DFT results

- Ta2WCo9(0001) [R-3m], t_film = 12.3 Å: PBEsol electronic DOS in a window of about ±0.2 eV centered on the Fermi energy 1.306 states/eV per atom
- VMn3O8 [R-3m], sheet, 1 monolayer: PBE+D3(BJ) electronic DOS in a window of about ±0.2 eV centered on the Fermi energy 0.289 states/eV per atom, DOS spin polarization near EF 64.82 %, maximum spin magnetic moment on a single atom 2.886 Bohr magnetons
- titanium monoselenide(001) [Pnma], t_film = 6.2 Å: PBE electronic DOS in a window of about ±0.2 eV centered on the Fermi energy 0.992 states/eV per atom
- FeSb2, (010) film, about 13 Å thick: PBE (remark: doubtful) electronic DOS in a window of about ±0.2 eV centered on the Fermi energy 0.633 states/eV per atom
- β-LiAg(110) [Pm-3m], t_film = 6.7 Å: revPBE electronic DOS in a window of about ±0.2 eV centered on the Fermi energy 0.300 states/eV per atom
- Zr2PtCu, (110) film, thickness of about 9 Å, with substitution of the outermost Cu by Au: PBEsol electronic DOS in a window of about ±0.2 eV centered on the Fermi energy 0.888 states/eV per atom
- TiPtSTe3 [Pm], sheet, 1 monolayer: LDA (VWN) electronic DOS in a window of about ±0.2 eV centered on the Fermi energy 0.280 states/eV per atom
- HfReSi(10-10) [P-62m], t_film = 6.0 Å: r2SCAN electronic DOS in a window of about ±0.2 eV centered on the Fermi energy 0.579 states/eV per atom